HfO2/SiO2 on Si(110), O atom (bonded to 2 Si at 1.68 to 1.75 Å and 1 Hf at 2.20 Å; 4.4 Å from the defect's centre; 1.9 Å into the amorphous SiO2 from the SiO2/HfO2 interface nearest the channel's upper face) at an O vacancy (charge +2; 0.6 Å into the amorphous SiO2 from the SiO2/HfO2 interface nearest the channel's upper face) in a stack by HSE06 (remark: one small model of the interface; includes a wider rearrangement of the stack) -> IAO atomic charge of oxygen in the electronic ground state -0.86 e